Calculated properties

We ran MACE-MPA-0 (machine-learned potential) on Ge incorporated on the Sb sublattice (Ge_Sb) (next to 3 Pt) in Ba2PtCuSb2 (No. 187) (1 out of 8) and found that its substitution energy is 0.49 eV. When Sn incorporated on the Ti sublattice (Sn_Ti) (site 1 of 2) in HfTi2NbN4 (No. 99) (1 out of 8) is calculated with GGA-PBEsol, the substitution energy is 6.51 eV. We ran r²SCAN+D3(BJ) on V substituting for Ga in wurtzite GaP (P63mc) (1 in 18) and found that its substitution energy is 0.83 eV. When Bi incorporated on the Mg sublattice (Bi_Mg) in MgV2O4 (No. 141) (1 out of 4) is calculated with HSE (remark: not the ground state; doubtful: it includes the strain energy of another functional's geometry), the substitution energy is 5.96 eV. When Bi substituting for Te (site 2 of 2) in TaTe2H (R3m) (1 in 32) is calculated with r²SCAN+D3(BJ)-ATM, the substitution energy is 1.83 eV. When Cd substituting for Au (site 2 of 5) in TiAu9 (C2/m) (1 in 27) is calculated with GGA-PBEsol, the substitution energy is -0.43 eV. We ran HSE on Y incorporated on the Sr sublattice (Y_Sr) in SrGaSi (No. 109) (1 out of 10) and found that its substitution energy is -0.84 eV. We ran LDA on Cd incorporated on the Al sublattice (Cd_Al) (next to 4 As) in ordered AlP0.25As0.75 (No. 115) (1 out of 16) (remark: doubtful: it includes the strain energy of another functional's geometry) and found that its substitution energy is 1.58 eV. We ran MACE-MPA-0 (machine-learned potential) on Pb substituting for Sn in a sheet of SnPt2Se6 (1 in 4) and found that its substitution energy is 0.98 eV. When S incorporated on the Se sublattice (S_Se) in Zr5Pb3Se (No. 193) (1 out of 4) is calculated with HSE, the substitution energy is -0.76 eV. We ran SG4 on Pd incorporated on the Au sublattice (Pd_Au) in Y2Rh3Au (No. 166) (1 out of 4) (remark: doubtful: it includes the strain energy of another functional's geometry) and found that its substitution energy is -0.19 eV. We ran PET-OMat-S (machine-learned potential) on Ni substituting for Si in CaRhSi (P4/nmm) (1 in 8) and found that its substitution energy is 1.80 eV. We ran HSE on Sn incorporated on the Ta sublattice (Sn_Ta) (site 3 of 3) in HfTa5C6 (No. 12) (1 out of 15) and found that its substitution energy is 5.84 eV. We ran r²SCAN on Au incorporated on the Zn sublattice (Au_Zn) in LaZnNiGe2 (No. 119) (1 out of 5) and found that its substitution energy is 0.14 eV. When As incorporated on the N sublattice (As_N) (next to 1 Ga, 2 Ge and 1 Zn) in Zn3Ga2Ge3N8 (No. 81) (1 out of 16) is calculated with r²SCAN+rVV10 (remark: doubtful: it includes the strain energy of another functional's geometry), the substitution energy is 3.06 eV. When As incorporated on the Te sublattice (As_Te) (site 1 of 4) in HfZr2Se2Te4 (No. 1) (1 out of 16) is calculated with rVV10, the substitution energy is 0.60 eV.